DFT results

- (110) chalcopyrite LiInTe₂ surface, film 11.5 angstroms in thickness: PBE mean NN distance 2.758 angstrom, slab thickness between the outermost nuclei 9.992 angstrom, minimum distance between any two atoms 2.674 angstrom
- ScAl₃N₄ (Pmm2, no. 25), V_Sc (q = 0), 32-atom simulation cell, with respect to the elemental phases: r2SCAN (remark: doubtful: it includes the strain energy of another functional's geometry) defect formation energy 8.82 eV